cubic ordered Nb$_{3}$Al$_{0.5}$In$_{0.5}$ in Pm$\bar{3}$ by GGA-PBEsol => average DOS within approximately ±0.2 eV of the Fermi level 1.379 states/eV per atom